First-principles data

PBE+U run on cubic HfO6Sr2Ti (No. 225) finished: volume = 13 Å³ per atom